DFT results

compound & space group & system & method & remark & result \\
\hline
a parallel bilayer of CdCl2 in AbC BcA stacking & - & sites lettered from the bottom, anions in capitals & rev-vdW-DF2 & not checked against measurements & interlayer sliding energy measured from the AbC AbC registry 0.41 meV per unit cell; vdW gap d$_{vdW}$ (atomic plane to atomic plane) 2.975 Å; interlayer shear mode frequency in the rigid-layer approximation 15.9 cm-1; wavenumber of the rigid-layer breathing mode 31.5 cm-1 \\
TiSi$_{2}$(131) surface step SiFI(ad) → SiI(ad) + F(ad) (Strukturbericht C54, Si/Ti-terminated, cell edges a < b < c) & - & - & rev-vdW-DF2 & not checked against measurements & ΔE$_{rxn}$ (species adsorbed separately) -0.61 eV \\
GaAs(110) with one OH on each top Ga and one H on each top As, with adsorbed MoO$_{2}$Cl$_{2}$ & - & coverage 0.74 per nm², reacted: split into MoO3Cl (with O from the surface, unbound) and Cl (on Ga), 1 Mo-Cl bond opened & RPBE-D3//r2SCAN+rVV10 & not checked against measurements; the surface is metastable, as it has a lower form; other products may be lower & energy of reactive adsorption from the gas phase, negative for exothermic adsorption -1.70 eV \\
NiSi$_{2}$ (nickel disilicide) & #225 & Os-on-Si substitution (Os$_{\mathrm{Si}}$), chemical-potential range limited by precipitation of the pure elements or by vacancies forming spontaneously, without other compounds as competing phases & optB86b-vdW on r2SCAN geometries & not checked against measurements & dissolution energy of Os from bulk Os (Ni-rich) 0.22 eV; dissolution energy of Os from bulk Os (Si-rich) 0.71 eV \\
polar orthorhombic (Pca21) HfO2 with Y on 12.5% of the cation sites and compensating vacancies on 3.12% of the O sites & - & (111) film at +2% biaxial strain, one quasi-random Hf28Y4O62 cell, uniform polarization reversal with oxygen crossing the cation planes, through Pbcm & r2SCAN+rVV10 & this method missed its lab check; real films switch at far lower fields & ideal coercive field from the steepest point of the switching energy profile, forward 23.9 MV/cm; intrinsic coercive field for backward switching, from the steepest slope of the energy path 30.8 MV/cm \\
initially bare Ta(110), after adsorbing 9.8 Cl per nm² & - & 0.92 nm² cell & RPBE//r2SCAN+rVV10 & r2SCAN+rVV10 missed its lab check on level shifts & WF 3.80 eV; Δφ vs. the unmodified surface -0.83 eV \\
lanthanum and tantalum co-doped Hf$_{0.5}$Zr$_{0.5}$O$_{2}$, monoclinic P21/c polymorph, 6.25% and 6.25% of cation sites respectively & - & coherent with the (001) plane of the polar phase at +2% biaxial strain, in its own most stable orientation, one SQS supercell (Hf$_{14}$Zr$_{14}$La$_{2}$Ta$_{2}$O$_{64}$) & GGA-PBEsol & not checked against measurements & energy referenced to the polar Pca21 film -68.5 meV per formula unit \\
gas-phase dissociative electron attachment e⁻ + Ge(hmds)(OH) → Ge(hmds)⁻ + OH & - & hmds: bis(trimethylsilyl)amido & B2GP-PLYP-D3(BJ)//ωB97X-D3(BJ) & not checked against measurements & thermochemical threshold at 0 K 3.59 eV \\
reaction MoH2Cp2* → MoHCp2* + H* on Mo(110) precovered with 10.3 CO per nm² & - & slab cell with a surface area of 1.75 nm² & RPBE//rev-vdW-DF2 & - & E$_{TS}$(covered) − E$_{TS}$(clean), both relative to the gas phase 5.13 eV \\
the gas-phase dissociation Hf(NiPr2)(OMe)3 → Hf(OMe)3 + NiPr2 & - & - & ωB97M-V//ωB97X-D3(BJ) & not checked against measurements & BDE at 0 K 4.03 eV \\
monoclinic zirconia & - & S-on-O substitution (S$_{\mathrm{O}}$), charge +2, at a 3-fold site of O, C1 symmetry, atom: the defect's S, with 1 O and 3 Zr as neighbours & RPBE at r2SCAN's lattice & - & highest single-atom vibrational wavenumber with all other atoms frozen 444 cm-1 \\
monoclinic hafnium oxide & - & Sr–Ta complex (Sr$_{\mathrm{Hf}}$–Ta$_{\mathrm{Hf}}$), charge 0, spin 1/2, about C1 symmetry, nucleus: Hf with 7 O at 1.97 to 2.41 Å, 2.09 Å from the atom with the most spin & DD-PBE0 on HSE06 geometries & the isotropic part lacks core polarization & A$_{iso}$(¹⁷⁷Hf) -23.0 MHz; ¹⁷⁷Hf anisotropic hyperfine parameter b (A∥ = a + 2b) -0.99 MHz \\
oxygen diffusion along the Σ9 (114)[1$\bar{1}$0] symmetric tilt grain boundary in bcc Nb & - & - & GGA-PBEsol & the same calculation in r2SCAN missed its lab check & relative stability of substitutional O (energy above the lowest-energy O state there) 0.37 eV; energy of O in the interstitial position above its ground-state configuration there 0.00 eV \\
amorphous In-Ga-Zn-O (In:Ga:Zn = 1:3:6) & - & O atom (bonded to 4 Zn; 3.30 Å from the defect) at an O vacancy (charge 0; the missing O was bonded to 2 Ga and 1 Zn; nearest metals Ga at 1.0 Å, Ga at 2.0 Å, Zn at 2.4 Å, Zn at 3.1 Å and Zn at 3.6 Å) & r2SCAN meta-GGA & such values missed their lab check; a learned potential made the glass & electric quadrupole coupling constant C_Q of the O-17 nucleus -0.89 MHz; asymmetry η$_{Q}$ of the quadrupole coupling tensor 0.34 \\
amorphous In-Ga-Zn-O (In:Ga:Zn = 10:1:1) & - & In atom (bonded to 6 O; 3.19 Å from the defect) at interstitial H (charge +1; as a hydroxyl; nearest metals In at 2.7 Å, In at 2.7 Å, In at 2.7 Å, In at 3.2 Å and In at 3.2 Å) & r2SCAN meta-GGA & such values missed their lab check, which had only other elements; a learned potential made the glass; the structure isn't a minimum in HSE06 & ¹¹⁵In quadrupole coupling C_Q (eQV_zz/h) -104 MHz; asymmetry η$_{Q}$ of the quadrupole coupling tensor 0.42 \\
indium zinc oxide (amorphous, 1 In per 3 Zn) & - & O atom (bonded to 1 In and 3 Zn; 3.52 Å from the defect) at an O vacancy with one H 3.5 Å away (charge -1; as H on metal; the missing O was bonded to 1 In and 3 Zn; the metals nearest to the vacant site are Zn at 1.5 Å, Zn at 2.0 Å, Zn at 2.1 Å, In at 2.1 Å and In at 3.5 Å) & LAK on r2SCAN geometries & such values missed their lab check; a learned potential made the glass; it may ionize in a larger cell; metals trap two of the electrons, and in HSE06 such forms are almost never as stable as charge +1 & electric quadrupole coupling constant C_Q of the O-17 nucleus -1.16 MHz \\
AlAs (aluminum arsenide) & #216 & As recoil, one simulation of a primary knock-on atom with 4 bonds to aluminum, 0 K cell of 144 atoms, launched with 14.3 eV roughly 3° off [111] and 68° from head-on toward a bonded neighbor, launch line passing 2.1 Å from the aluminum atom 4.2 Å ahead & r2SCAN molecular dynamics & - & displacement of the primary knock-on atom from its lattice site at 60.31 fs 2.84 Å; displacement of the primary knock-on atom from its lattice site at 91.44 fs 3.60 Å; displacement of the primary knock-on atom from its lattice site at 135.26 fs 4.39 Å; displacement of the primary knock-on atom from its lattice site at 203.44 fs 4.94 Å; displacement of the primary knock-on atom from its lattice site at 300.83 fs 5.47 Å; displacement of the primary knock-on atom from its lattice site at 451.79 fs 4.61 Å \\
WSe2 & - & recoiling W atom, 2H polytype, bonded to 6 Se, 150-atom cell at 0 K, at r2SCAN+rVV10's lattice, kicked about 3° off [-1010], 38° from pointing at a bonded neighbour, on a line that passes 1.6 Å from the W atom 2.9 Å ahead & r2SCAN molecular dynamics & not checked against measurements; from the kinematics of one head-on collision with a free atom & E$_{min}$ of H ions to transfer E$_{d}$ (any surviving defect) 1890 eV; E$_{min}$ of He ions to transfer E$_{d}$ (any surviving defect) 492 eV; E$_{min}$ of B ions to transfer E$_{d}$ (any surviving defect) 195 eV; E$_{min}$ of F ions to transfer E$_{d}$ (any surviving defect) 121 eV; E$_{min}$ of Ar ions to transfer E$_{d}$ (any surviving defect) 69.9 eV; E$_{min}$ of As ions to transfer E$_{d}$ (any surviving defect) 49.8 eV \\
gallium zinc oxide (amorphous, 1 Ga per 1 Zn) & - & O atom (neighbours Ga at 1.79 Å (which has 4 O), Zn at 1.92 Å (4 O), Zn at 1.97 Å (4 O); 2.52 Å from the defect) at an O vacancy holding one H (charge -1; as H on metal; the missing O was bonded to 2 Ga and 1 Zn; nearest metals Ga at 1.2 Å, Ga at 1.8 Å, Zn at 2.1 Å, Ga at 3.4 Å and Ga at 3.7 Å) & HSE06 ΔSCF on r2SCAN geometries & not checked against measurements; a learned potential made the glass; metals trap two of the electrons; without the cell's charged background, about 0.2 eV higher per unit of positive charge & O 1s core-level binding energy shift relative to the O average in the defect-free film -0.24 eV \\
a-SiO$_{2}$, 1.4 free OH per square nanometre & - & ligand transfer O* + POCl3 → O-POCl2* + Cl*, which hands Cl to a top Si atom (originally bonded to 4 O), 1.45 nm² slab cell & transition-state theory on r2SCAN+rVV10 & not checked against measurements; a lower path may exist; one patch of a glass that a learned potential made; the site is in a strained three-membered ring; the surface is metastable, as it has a lower form & log10 of the rate per vacant site in s⁻¹ for barrier crossing from the gas phase, 1 Torr and 150 °C -17.7; log10 of the rate per vacant site in s⁻¹ for barrier crossing from the gas phase, 1 Torr and 250 °C -14.3; log10 of the rate per vacant site in s⁻¹ for barrier crossing from the gas phase, 1 Torr and 350 °C -11.9; lg(k/s⁻¹) at 150 °C, reactant already adsorbed -14.7; lg(k/s⁻¹) at 250 °C, reactant already adsorbed -9.6; lg(k/s⁻¹) at 350 °C, reactant already adsorbed -6.1 \\
polar orthorhombic (Pca21) HfO$_{2}$ with La on 6.25% of the cation sites and compensating vacancies on 1.56% of the O sites & - & (001) layer under equibiaxial strain of -1%, one Hf$_{30}$La$_{2}$O$_{63}$ special quasi-random cell, domain-wall-free switching with interchange of spacer and polar sublayers & GGA-PBEsol & not checked against measurements & transition-state energy for polarization switching, relative to the initial polar state 69.3 meV per formula unit; ΔE(reversed − initial), same dopant site occupancy 33.9 meV per formula unit; P$_{s}$ along c (ΔP/2) 50.4 μC/cm2 \\
adsorbed CH$_{3}$N → adsorbed CH$_{3}$ + adsorbed N on η2-CuAl(001) with Al/Cu termination, lattice axes labelled so that b < c < a & - & - & RPBE//rev-vdW-DF2 & not checked against measurements & ΔE$_{rxn}$ (species adsorbed separately) -0.17 eV \\
CCHCHCHC adsorbed on Al/Cu-terminated θ-CuAl$_{2}$(101) & - & - & rev-vdW-DF2 & - & d$_{min}$(C–Al), adsorbate C to surface Al 1.97 Å; d$_{min}$(C–Cu), adsorbate C to surface Cu 2.10 Å; max. C-C bond length (adsorbate) 1.48 Å; C–H bond distance in the adsorbate 1.10 Å \\
zinc blende SiGe & #216 & Hg-on-Si substitution (Hg$_{\mathrm{Si}}$), an ordered alloy, charge 0, spin 1, about C3v symmetry, nucleus: Hg with 4 Ge at 2.49 to 2.59 Å, part of the defect, 2.59 Å from the atom with the most spin & r2SCAN on HSE06 geometries & the ground state is unsure & N↑ − N↓ in the atom's Voronoi cell 0.205 electrons \\